Computed values

compound  symmetry  system  theory  remark  result
Ni3Si  Pm-3m, no. 221  H bound to the Si vacancy, H next to 3 Ni  PBEsol on rescaled r2SCAN geometries  not checked against measurements  binding energy of interstitial hydrogen to the vacancy excluding ZPE (positive for attraction) 0.33 eV; Eb(H–vacancy) for interstitial H (positive = bound, incl. r²SCAN ZPE) 0.32 eV
Ta2N  P-31m, no. 162  H bound to the Ta vacancy, H next to 3 Ta and 1 N  PBEsol on rescaled r2SCAN geometries  not checked against measurements  binding energy of interstitial hydrogen to the vacancy excluding ZPE (positive for attraction) 0.60 eV; Eb(H–vacancy) for interstitial H (positive = bound, incl. r²SCAN ZPE) 0.52 eV
ScAl  Pm-3m, no. 221  H bound to the Al vacancy, H next to 1 Al and 4 Sc  r2SCAN+rVV10 on rescaled r2SCAN geometries  not checked against measurements  binding energy of interstitial hydrogen to the vacancy excluding ZPE (positive for attraction) 0.68 eV; Eb(H–vacancy) for interstitial H (positive = bound, incl. r²SCAN ZPE) 0.66 eV
HfN  Fm-3m, no. 225  H bound to the N vacancy, H next to 6 Hf  r²SCAN  not checked against measurements  binding energy of interstitial hydrogen to the vacancy excluding ZPE (positive for attraction) 1.66 eV; ZPE-corrected binding energy of interstitial hydrogen to the vacancy (positive for attraction) 1.80 eV
V2AlC  P63/mmc, no. 194  H bound to the V vacancy, H next to 3 V, one Al atom moved from its own site to a site of V  RPBE on rescaled r2SCAN geometries  not checked against measurements  binding energy of interstitial hydrogen to the vacancy excluding ZPE (positive for attraction) 0.66 eV; Eb(H–vacancy) for interstitial H (positive = bound, incl. r²SCAN ZPE) 0.63 eV
NbAl3  I4/mmm, no. 139  H bound to the Nb vacancy, H next to 4 Al  PBEsol on rescaled r2SCAN geometries  not checked against measurements  binding energy of interstitial hydrogen to the vacancy excluding ZPE (positive for attraction) 0.18 eV; Eb(H–vacancy) for interstitial H (positive = bound, incl. r²SCAN ZPE) 0.23 eV
NbN  P-6m2  H trapped at a vacancy of N, H next to 6 Nb and 2 N  RPBE on rescaled r2SCAN geometries  not checked against measurements  binding energy of interstitial hydrogen to the vacancy excluding ZPE (positive for attraction) 0.53 eV; Eb(H–vacancy) for interstitial H (positive = bound, incl. r²SCAN ZPE) 0.69 eV
Ti2AlN  P63/mmc, no. 194  H bound to the Ti vacancy, H next to 1 Al and 2 Ti  r²SCAN  not checked against measurements  binding energy of interstitial hydrogen to the vacancy excluding ZPE (positive for attraction) 0.39 eV; ZPE-corrected binding energy of interstitial hydrogen to the vacancy (positive for attraction) 0.36 eV
WC  P-6m2  H trapped at a vacancy of W, H next to 1 C  r²SCAN  not checked against measurements  binding energy of interstitial hydrogen to the vacancy excluding ZPE (positive for attraction) 0.89 eV; ZPE-corrected binding energy of interstitial hydrogen to the vacancy (positive for attraction) 0.92 eV
PtAl2  Fm-3m, no. 225  H bound to the Al vacancy, H next to 1 Pt and 1 Al  r²SCAN  not checked against measurements  binding energy of interstitial hydrogen to the vacancy excluding ZPE (positive for attraction) 0.60 eV; ZPE-corrected binding energy of interstitial hydrogen to the vacancy (positive for attraction) 0.61 eV
Ti2N  P42/mnm, no. 136  H bound to the Ti vacancy, H next to 3 Ti and 1 N  PBEsol on rescaled r2SCAN geometries  not checked against measurements  binding energy of interstitial hydrogen to the vacancy excluding ZPE (positive for attraction) 0.32 eV; Eb(H–vacancy) for interstitial H (positive = bound, incl. r²SCAN ZPE) 0.34 eV
Ti2AlC  P63/mmc, no. 194  H bound to the Al vacancy, H next to 3 Ti  RPBE on rescaled r2SCAN geometries  not checked against measurements  binding energy of interstitial hydrogen to the vacancy excluding ZPE (positive for attraction) 0.65 eV; Eb(H–vacancy) for interstitial H (positive = bound, incl. r²SCAN ZPE) 0.69 eV